Simulation summary

| Crystal | Space group | Theory | Result |
|---|---|---|---|
| rhombohedral TlY(BO<sub>3</sub>)<sub>2</sub> | R-3 | r2SCAN + spin-orbit coupling | spin-splitting energy ΔE (VB) 0.00 meV; k-linear spin-splitting coefficient of the valence band 0.00 eV Å; conduction-band spin splitting 0.00 meV; conduction-band spin-splitting coefficient α 0.00 eV Å |
| orthorhombic PbClF | Pnma | r2SCAN + spin-orbit coupling | spin-splitting energy ΔE (VB) 0.00 meV; k-linear spin-splitting coefficient of the valence band 0.00 eV Å; conduction-band spin splitting 0.00 meV; conduction-band spin-splitting coefficient α 0.00 eV Å |
| tetragonal SrZrO<sub>3</sub> | P4/mbm | r2SCAN + spin-orbit coupling | spin-splitting energy ΔE (VB) 0.00 meV; k-linear spin-splitting coefficient of the valence band 0.00 eV Å; conduction-band spin splitting 0.00 meV; conduction-band spin-splitting coefficient α 0.00 eV Å |
| monoclinic RbKBeI<sub>4</sub> | P2<sub>1</sub>/m | r2SCAN + spin-orbit coupling | spin-splitting energy ΔE (VB) 0.00 meV; k-linear spin-splitting coefficient of the valence band 0.00 eV Å; conduction-band spin splitting 0.00 meV; conduction-band spin-splitting coefficient α 0.00 eV Å |
| triclinic Rb<sub>2</sub>U<sub>3</sub>O<sub>8</sub>(IO<sub>3</sub>)<sub>4</sub> | P-1 | r2SCAN + spin-orbit coupling | spin-splitting energy ΔE (VB) 0.00 meV; k-linear spin-splitting coefficient of the valence band 0.00 eV Å; conduction-band spin splitting 0.00 meV; conduction-band spin-splitting coefficient α 0.00 eV Å |
| monoclinic Cu<sub>2</sub>HfTe<sub>3</sub> | P2<sub>1</sub>/m | r2SCAN + spin-orbit coupling | spin-splitting energy ΔE (VB) 0.00 meV; k-linear spin-splitting coefficient of the valence band 0.00 eV Å; conduction-band spin splitting 0.00 meV; conduction-band spin-splitting coefficient α 0.00 eV Å |
| tetragonal Zn<sub>2</sub>SiO<sub>4</sub> | I-42m | r2SCAN + spin-orbit coupling | spin-splitting energy ΔE (VB) 0.00 meV; conduction-band spin splitting 0.00 meV |
| monoclinic Ba<sub>3</sub>H<sub>2</sub>As<sub>4</sub>O<sub>14</sub> | C2/c | r2SCAN + spin-orbit coupling | spin-splitting energy ΔE (VB) 0.00 meV; k-linear spin-splitting coefficient of the valence band 0.00 eV Å; conduction-band spin splitting 0.00 meV; conduction-band spin-splitting coefficient α 0.00 eV Å |
| AuNbS3 | P21/m | r2SCAN + spin-orbit coupling | spin-splitting energy ΔE (VB) 0.00 meV; k-linear spin-splitting coefficient of the valence band 0.00 eV Å; conduction-band spin splitting 0.00 meV; conduction-band spin-splitting coefficient α 0.00 eV Å |
| Ba3Y2MoO9 | C2/c | r2SCAN + spin-orbit coupling | spin-splitting energy ΔE (VB) 0.00 meV; k-linear spin-splitting coefficient of the valence band 0.00 eV Å; conduction-band spin splitting 0.00 meV; conduction-band spin-splitting coefficient α 0.00 eV Å |
| perovskite LaWN<sub>3</sub> | - | r2SCAN + spin-orbit coupling | spin-splitting energy ΔE (VB) 0.00 meV; conduction-band spin splitting 370 meV |
| orthorhombic ZrSnS<sub>4</sub> | Pmn2<sub>1</sub> | r2SCAN + spin-orbit coupling | spin-splitting energy ΔE (VB) 3 meV; conduction-band spin splitting 0.00 meV |